Computed values

Q: What does rev-vdW-DF2 give for CHCCHCCHCO adsorbed on Ru(0001)?
A: The d_min(C–Ru), adsorbate C to surface Ru is 2.06 Å, the d_min(O–Ru), adsorbate O to surface Ru is 2.10 Å, the longest intra-adsorbate C-C bond length is 1.45 Å and the d_C–O of the adsorbed species is 1.31 Å.